| crystal | symmetry | system | theory | remark | result | measured |
|---|---|---|---|---|---|---|
| Hf<sub>3</sub>La<sub>2</sub>O<sub>9</sub> | I23, cubic | neutral vacancy on the Hf sublattice (V<sub>Hf</sub>), 28-atom cell | hybrid DFT (HSE06) | - | mean outward shift of the defect site's first shell of neighbours 0.344 Å; largest shift of a host atom 0.472 Å | - |
| TaCo4Al3 | I4/mmm | (100) surface, 6.1 Å film | DFT-PBEsol | - | net moment 0.00 μB per atom | - |
| SnCr<sub>4</sub>S<sub>8</sub> | F-43m, cubic | - | MACE-MPA-0 (machine-learned potential) | - | energy of formation -0.61 eV per atom | - |
| CePdAl3 | I4mm | (100) surface, 10.6 Å film | MS-PBEl | - | work function 3.96 eV | - |
| cubic zinc peroxide | - | Mg dopant on a Zn site (Mg<sub>Zn</sub>), 1 in 16 | r2SCAN+rVV10 | - | substitution energy -2.96 eV | - |
| ZrRhAs | F-43m | (110) surface, 4.3 Å film | DFT-PBEsol | - | surface energy 1.81 J/m² | - |
| Zr4CoAg(1 0 1) surface | #124 | 4.1-Å-thick slab | HISS | - | calculated band gap 0.00 eV | - |
| Au<sub>5</sub>La | P6/mmm, hexagonal | Zn dopant on an Au site (Zn<sub>Au</sub>) (6-fold site), 10% Zn | DFT (LDA) | - | density of states within about 0.4 eV of the Fermi level 0.572 states/eV per atom | - |
| MgPt2Ni | I4/mmm | (100) surface, 7.8 Å film | hybrid DFT (HSE06) | - | calculated band gap 0.00 eV | - |
| MnMo<sub>6</sub>Te<sub>6</sub> | C2/m, monoclinic | neutral Te-on-Mo antisite (Te<sub>Mo</sub>) (site 2 of 3), 26-atom cell | rVV10 | not the ground state | density of states within about 0.4 eV of the Fermi level 0.438 states/eV per atom; spin polarisation near the Fermi level -7.44 %; net spin moment of the cell 9.086 μB; largest spin moment on one atom 4.150 μB | - |
| Pd<sub>3</sub>Pt | P-6m2, hexagonal | (11-20) surface, 8.2 Å film | HSEsol | doubtful: it includes the strain energy of another functional's geometry | surface energy 1.95 J/m² | - |
| Co5Ni4CuAg2 | Cm | - | BEEF-vdW | doubtful: it includes the strain energy of another functional's geometry | energy of formation 0.24 eV per atom | - |
| CaZnIn | P-62m | (10-10) surface, 18.8 Å film | DFT (r2SCAN) | - | surface energy 0.78 J/m² | - |
| Mg<sub>7</sub>PTe<sub>8</sub> | Fmm2, orthorhombic | close pair | CHGNet 0.3.0+D3(BJ) (machine-learned potential) | doubtful | interaction energy of the pair (negative for attraction) -0.341 eV | - |
| HgP2 | P43212 | (001) surface, 4.9 Å film | DFT (r2SCAN) | - | ionization potential 4.93 eV | - |
| SnGa<sub>3</sub>Au<sub>4</sub>Ba<sub>2</sub> | P-4m2, tetragonal | neutral vacancy on the Ga sublattice (V<sub>Ga</sub>) (4-fold site), 30-atom cell | DFT-PBEsol | - | density of states within about 0.4 eV of the Fermi level 0.494 states/eV per atom | - |
| ZrPdAs<sub>2</sub> | P4/nmm, tetragonal | (1 0 0) surface, 9.7 Å film | r2SCAN+D3(BJ) | - | work function 4.53 eV | - |
| AgNbO<sub>3</sub> (silver niobate) | Pm-3m, cubic | - | hybrid DFT (HSE06) | - | calculated band gap 2.73 eV | AgNbO3 (perovskite): band gap 2.8 eV |
| Mn<sub>5</sub>Nb<sub>4</sub>Ta | P4/mmm, tetragonal | (1 0 1) surface, 8.9 Å film | WC | - | work function 3.33 eV | - |
| Ge<sub>8</sub>S<sub>3</sub>Te<sub>5</sub> | Pm, monoclinic | Sb dopant on a Te site (Sb<sub>Te</sub>) (site 1 of 5), 1 in 10 | hybrid DFT (HSE06) | doubtful: it includes the strain energy of another functional's geometry | substitution energy 0.66 eV | - |
| GaZnScCa | F-43m, cubic | (1 1 0) surface, 4.9 Å film | DFT (r2SCAN) | - | work function 2.78 eV | - |
| IrSrBN | P4/nmm, tetragonal | (1 0 0) surface, 16.9 Å film | hybrid DFT (HSE06) | - | work function 3.69 eV | - |
| Cu6Zn5Ge | P2/m | neutral Cu vacancy (next to 4 Cu, 2 Ge and 6 Zn), 24-atom cell, from the pure elements | DFT (r2SCAN) | - | defect formation energy 0.38 eV | - |
| Ti<sub>2</sub>CO | I4<sub>1</sub>/amd, tetragonal | (1 1 0) surface, 7.5 Å film | DFT (r2SCAN) | - | calculated band gap 0.00 eV | - |
| Pt<sub>2</sub>Hf<sub>3</sub>Se<sub>10</sub> | C2/m, monoclinic | isolated sheet, 1 layer | HSE06+D3 | - | mean distance to the nearest neighbour 2.575 Å; height between the outermost atoms 3.393 Å; lattice constant a 3.717 Å; lattice constant b 31.30 Å | - |
| GaIn<sub>2</sub>Mg<sub>6</sub> | P-62m, hexagonal | - | DFT (r2SCAN) | - | density of states within about 0.2 eV of the Fermi level 0.326 states/eV per atom | - |
| Ag5F4Br | I4/m | (100) surface, 3.9 Å film | BEEF-vdW | - | calculated band gap 0.99 eV | - |
| Zr2BN | Cmcm | (001) surface, 12.7 Å film | r2SCAN+rVV10 | - | work function 3.31 eV | - |
| Ti<sub>3</sub>Si | Cmcm, orthorhombic | Al dopant on a Si site (Al<sub>Si</sub>), 1 in 8 | DFT (r2SCAN) | - | density of states within about 0.4 eV of the Fermi level 0.891 states/eV per atom | - |
| InAl<sub>3</sub>W<sub>4</sub>O<sub>16</sub> | P-1, triclinic | - | AM05 | - | density of states within about 0.4 eV of the Fermi level 0.442 states/eV per atom | - |
| ScSeS | P2<sub>1</sub>, monoclinic | (1 0 0) surface, 3.7 Å film | DFT (r2SCAN) | doubtful: the cell's symmetry or starting geometry may have kept it from a lower structure | density of states within about 0.2 eV of the Fermi level 0.164 states/eV per atom | - |
| Pd2Au3In8 | Cmmm | - | DFT (r2SCAN) | - | energy of formation -0.33 eV per atom | - |